PBEsol ΔSCF on r2SCAN+rVV10 geometries predicts that a C atom (in C6H15O3Si; bonded to 3 H and C; one of 3 alike) of reacted Si(OEt)4 (split into C6H15O3Si (on O) and C2H5O (on Si)) on dehydrated amorphous SiO$_{2}$ surface exposing strained silicon atoms and bearing 1.4 free OH groups per square nanometer (coverage 0.69 per nm²) (remark: not checked against measurements; one small patch, and a learned potential made the glass; the surface is metastable, as it has a lower form; other products may be lower) has a core-level C 1s binding-energy shift (relative to C bonded to 3 H and C in gaseous Si(OEt)4) of 0.19 eV.